[DFT-r2SCAN] AuF6NiRb2 (Fm-3m, cubic) (remark: doubtful): average distance from the Au site to its 6 nearest neighbors = 2.285 angstrom
[DFT-PBEsol] AuNiRuSi3 (Pm, monoclinic): average distance from the Au site to its 6 nearest neighbors = 2.632 angstrom
[DFT-PBEsol] AuSnBi (Cm): average distance from the Au site to its 6 nearest neighbors = 2.944 angstrom